| Formula | System | Functional | Remark | Segregation energy from the film's middle (negative if favorable) [eV per Ce] |
|---|---|---|---|---|
| a free-standing (101) film of 6 cation layers cut from tetragonal (P42/nmc) HfO2 | indexed on a 3.6 × 3.6 × 5.2 Å cell, bare, doped with 1 Ce for Hf per 45 Å² cell, dopants in the second cation layer | one-shot HSE06 on r2SCAN+rVV10 orbitals and geometries | the same calculation in r2SCAN+rVV10 missed its lab check; the doped film is only metastable | -0.047 |